Calculated properties

InAl3PAs3 [Pm], neutral As vacancy (site 1 of 6), 32-atom cell by GGA-PBEsol (remark: doubtful) → net μ_spin per cell 0.184 μB, maximum site-projected spin moment 0.020 μB
zinc-blende InAs [F-43m], Mn substituting for In, 25% Mn by r²SCAN → net μ_spin per cell 4 μB, maximum site-projected spin moment 4.042 μB
Ir7Ni [Fm-3m], Pt_Ni defect, 1 of 4 replaced by GGA-PBEsol (remark: doubtful) → net μ_spin per cell 2.003 μB, maximum site-projected spin moment 0.332 μB
In4Al3P2As5 [P1], Va_P (q = 0) defect (next to 3 Al and 1 In), periodic cell with 28 atoms by DFT-LDA (remark: doubtful) → net μ_spin per cell 0.000 μB, maximum site-projected spin moment 0.000 μB
Sr2CoTaO6 [Fm-3m], Rb_Sr defect, 1 of 8 replaced by AM05+U (remark: doubtful: the cells may be in different spin or electronic states, so their differences needn't come from the stated change) → net μ_spin per cell 17 μB, maximum site-projected spin moment 3.146 μB
RbZn2BO3Br2 [R32], Va_B (q = 0) defect, periodic cell with 36 atoms by r²SCAN → net μ_spin per cell 3 μB, maximum site-projected spin moment 0.889 μB
ScInO3 [R-3], Cl_O defect, 16.7% Cl-doped by r²SCAN (remark: doubtful: the moment doesn't fit the electron count, so bands are partly filled on this k-mesh) → net μ_spin per cell 0.664 μB, maximum site-projected spin moment 0.267 μB
Ca5MnP4 [Cm], neutral Ca vacancy (site 5 of 5), 30-atom cell by DFT-LDA (remark: not the ground state) → net μ_spin per cell 13 μB, maximum site-projected spin moment 3.874 μB
ScIn3S6 [R3], Ti_In defect (site 1 of 3), 1 of 12 replaced by HSE → net μ_spin per cell 1 μB, maximum site-projected spin moment 0.823 μB
UAsTe [P4/nmm], P_Te defect, 1 of 8 replaced by HISS (remark: doubtful: the cells may be in different spin or electronic states, so their differences needn't come from the stated change) → net μ_spin per cell 19.08 μB, maximum site-projected spin moment 2.610 μB
wolframite-type GaTaO4 [P2/c], Fe substituting for Ga, 1 in 4 by r2SCAN+rVV10 → net μ_spin per cell 5 μB, maximum site-projected spin moment 4.048 μB
GeCu2O4 [Fddd], vanadium at the Cu position, 1 of 8 replaced by r²SCAN (remark: doubtful: the moment doesn't fit the electron count, so bands are partly filled on this k-mesh) → net μ_spin per cell 1.485 μB, maximum site-projected spin moment 1.621 μB
Sc2VO5 [I-4], Al substituting for V (4-fold site), 1 in 5 by r2SCAN+rVV10 → net μ_spin per cell 3 μB, maximum site-projected spin moment 0.637 μB
MgAl2O4 [Cmcm], Pd substituting for Al, 1 in 12 by TASK → net μ_spin per cell 0.997 μB, maximum site-projected spin moment 0.613 μB
UWB4 [Cmmm], Va_W (q = 0) defect, periodic cell with 24 atoms by HSE (remark: doubtful) → net μ_spin per cell 7.023 μB
Mo5Se8Te2, Sc substituting for Mo (site 4 of 5) in a sheet, 20% Sc by r2SCAN+rVV10 (remark: doubtful: the moment doesn't fit the electron count, so bands are partly filled on this k-mesh) → net μ_spin per cell 1.284 μB, maximum site-projected spin moment 0.760 μB
Ca4LuB3O10 [Cm], Si_B defect (site 2 of 2), 1 of 6 replaced by GGA-PBEsol → net μ_spin per cell 1 μB, maximum site-projected spin moment 0.100 μB
wurtzite-derived Zn3MoN4, O_N defect (site 2 of 3), 1 of 16 replaced by WC → net μ_spin per cell 0.935 μB, maximum site-projected spin moment 0.469 μB
high-pressure delta-V2O5, Cl_O defect (site 1 of 3), 5% Cl-doped by r²SCAN → net μ_spin per cell 1 μB, maximum site-projected spin moment 0.654 μB
RhPt2ZnO6 [Cmmm], Au_Pt defect, 1 of 6 replaced by BEEF-vdW (remark: doubtful: the k-mesh, or the interpolation on it, may be too coarse) → net μ_spin per cell 0.248 μB, maximum site-projected spin moment 0.091 μB
Sr2Cu2SSeF2 [P4mm], neutral S-on-Cu antisite, 32-atom cell by r²SCAN → net μ_spin per cell 1 μB, maximum site-projected spin moment 0.145 μB
Ba2ZnSi2O7 [C2/c], Rb_Ba defect, 25% Rb-doped by mBEEF → net μ_spin per cell 1 μB, maximum site-projected spin moment 0.167 μB
NpOSe [P4/nmm], S_Se defect, 1 of 8 replaced by GGA-PBEsol → net μ_spin per cell 24 μB, maximum site-projected spin moment 2.709 μB
FeNbO4 [C2/m], F_O defect (site 2 of 4), 1 of 24 replaced by GGA-PBEsol (remark: not the ground state) → net μ_spin per cell 29 μB, maximum site-projected spin moment 3.799 μB
ordered Cd0.4Hg0.2Zn0.4Se [R3m], Sb_Se defect (next to 3 Cd and 1 Zn), 1 of 20 replaced by BEEF-vdW (remark: doubtful: the moment doesn't fit the electron count, so bands are partly filled on this k-mesh) → net μ_spin per cell 0.737 μB, maximum site-projected spin moment 0.166 μB
FePSe [P21/c], neutral P vacancy, 48-atom cell by GGA-PBEsol → net μ_spin per cell 0.993 μB, maximum site-projected spin moment 0.514 μB
laitakarite (Bi4Se3) [R-3m], C substituting for Se (3-fold site), 1 in 12 by HSE06+D3(BJ) (remark: doubtful) → net μ_spin per cell 0.249 μB, maximum site-projected spin moment 0.019 μB
hexagonal delafossite ScCuO2, Re_Sc defect, 12.5% Re-doped by GGA-PBEsol → net μ_spin per cell 2 μB, maximum site-projected spin moment 1.530 μB
spinel Mg2GeO4, Au_Ge defect, 1 of 8 replaced by DFT-LDA → net μ_spin per cell 3 μB, maximum site-projected spin moment 1.030 μB
MnAuO3 [P21/m], Au_i (q = 0) defect, periodic cell with 30 atoms by r2SCAN+rVV10 (remark: not the ground state) → net μ_spin per cell 25 μB, maximum site-projected spin moment 3.991 μB
Ag2SiS3 [P21/c], Mn_Ag defect (3-fold site), 1 of 8 replaced by r²SCAN → net μ_spin per cell 4.083 μB, maximum site-projected spin moment 3.913 μB
Rb2AuCl [R-3m], Se_Cl defect, 1 of 7 replaced by r²SCAN → net μ_spin per cell 1 μB